Simulation summary

Compound & Symmetry & Theory & Formation energy [eV atom⁻¹] \\
\hline
alpha-AlCuCl$_4$ & - & r²SCAN & -1.4 \\
MgZrBi & P4/nmm & r²SCAN & -0.4 \\
SrSc2 & I4/mmm & r²SCAN & 0.3 \\
tetragonal SnBeAg$_2$S$_4$ & I-42m & r²SCAN & -0.5 \\
orthorhombic GaSiAs & Imm2 & r2SCAN+rVV10 & -0.2 \\
trigonal BiSb$_2$Te$_3$ & P-3m1 & HSE06 & -0.1 \\
monoclinic NaInTiP$_2$O$_{12}$S & Cc & r²SCAN & -2.3 \\
monoclinic Sc$_2$YTe$_4$ & C2/m & r2SCAN+rVV10 & -1.5 \\